When tetragonal Ba2Ag4CuGe3 (P-4m2, no. 115) (+1% (001) biaxial strain) is calculated with PBEsol, the optical reflectance for 589 nm light is 56.20 %, the refractive index n (λ = 589 nm) is 2.128, the optical extinction coefficient at a wavelength of 589 nm is 3.107, the refractive index n (λ = 193 nm) is 1.125 and the optical extinction coefficient at a wavelength of 193 nm is 1.792.

We ran SevenNet-l3i5 (machine-learned potential) on WCo4 (I4/m) and found that its average volume per atom is 11.6 Å3/atom.

When MnGe4S5 (I4) (spins alternating (101) planes) is calculated with CAM-B3LYP, the maximum site-projected spin moment is 4.470 μ_B.

When orthorhombic Pb6S2SeTe3 (Pmmm, no. 47) is calculated with PET-OMAD-S (machine-learned potential), the average volume per atom is 30.3 Å3/atom.

We ran PET-MAD-S 1.6 (machine-learned potential) on monoclinic Cu2HgSiSSe3 (Cm, no. 8) and found that its softest optical mode frequency at q = 0 (negative if unstable) is 35.79 1/cm.

We ran N12 on monoclinic NpSi2 (C2/c, no. 15) (under biaxial strain of +3% in the (010) plane, other dimensions fixed) and found that its magnetic moment per atom is 0.00 μB/atom.

When Nb9AsO25 (P4/n) (+3% uniaxial strain along [110]) is calculated with r2SCAN, the average volume per atom is 13.7 Å3/atom.

When monoclinic TiNbNiAl5 (P2, no. 3) is calculated with r2SCAN, the average volume per atom is 15.1 Å3/atom.

When orthorhombic InAl3SbAs3 (Pmm2, no. 25) is calculated with PBEsol, the directionally averaged hole effective mass (harmonic mean) is 0.159 m₀, the modulus of rigidity (Hill average) is 32.69 GPa, the Young's modulus (Voigt–Reuss–Hill average) is 83.55 GPa, the Poisson's ratio (Hill) is 0.278 and the empirically estimated Vickers hardness is 4.936 GPa.

When orthorhombic Co3AlCu2 (Amm2, no. 38) is calculated with HSE06, the calculated band-gap energy is 0.00 eV.

When orthorhombic Ni8Zn5HgGe2 (Cmmm, no. 65) is calculated with r2SCAN, the maximum first-shell Ni–neighbour separation r_max is 3.015 Å.

When tetragonal Pt5CuZn4 (P4/mmm, no. 123) is calculated with r2SCAN, the DOS near EF (about ±0.2 eV) is 0.256 states/eV per atom.

We ran r2SCAN on anti-CdI2-type Ti2O (uniaxial ε_[1-100] = -3%, ε⊥ = 0) and found that its calculated band-gap energy is 0.00 eV.

We ran WC on tetragonal Ta2Co5NiAl4 (I4/mmm, no. 139) and found that its DOS near EF (about ±0.4 eV) is 0.595 states/eV per atom.

When trigonal InGeTe3 (P-31m, no. 162) is calculated with N12-SX, the calculated band-gap energy is 1.02 eV.

We ran SCAN on RhNiZnGa (F-43m) and found that its calculated band-gap energy is 0.00 eV.

When tetragonal YZnIn2 (P4/nmm, no. 129) is calculated with r2SCAN, the mass density is 6.921 g/cm3, the average distance from each atom to its closest neighbor is 2.982 Å, the a-axis lattice constant is 4.451 Å, the cell length c is 9.300 Å and the average nearest-neighbor distance at the 8-coordinate In site is 3.137 Å.

We ran r2SCAN on monoclinic CuGe2P3 (Cc, no. 9) (under an applied pressure of 1 GPa) and found that its a-axis lattice constant is 6.510 Å, its cell parameter along the b axis is 11.30 Å, its cell length c is 6.523 Å, its mass density is 4.422 g/cm3, its average distance from each atom to its closest neighbor is 2.259 Å and its average nearest-neighbor distance at the 4-coordinate P site is 2.308 Å. Experimentally, CuGe2P3 (phase not stated) at ambient pressure has a density of 4.318 g/cm³.

We ran LDA on In3Ga4AlAs8 (Pm) (-1% biaxial strain in the (010) plane) and found that its energy difference ΔE with respect to the unstrained lattice is 2.017 meV atom⁻¹ and its mean in-plane normal stress in the tension-positive convention is -1.319 GPa.

We ran r2SCAN on tetragonal Pt4Te (P-421c, no. 114) (remark: doubtful: the average over energy may be far from the value at the Fermi level itself, and can even change the other way) and found that its DOS near EF (about ±0.2 eV) is 0.496 states/eV per atom.

When hexagonal K2AgAuTe2 (P-6m2, no. 187) is calculated with WC, the enthalpy of formation is -0.60 eV atom⁻¹.

We ran MACE-MPA-0 (machine-learned potential) on rhombohedral Ti2GaN (R-3m, no. 166) and found that its softest optical mode frequency at q = 0 (negative if unstable) is 118.2 1/cm.

When monoclinic Ga2Se3 (uniaxially strained by +1% along [001]) is calculated with HSEsol, the calculated direct gap Eg,dir is 1.992 eV. Experiment gives unstrained Ga2Se3 (β, Cc) a band gap of 1.98 eV (300 K, electrical).

When Al4ZrGeO10 (Amm2) is calculated with HSE06, the calculated direct gap Eg,dir is 5.846 eV.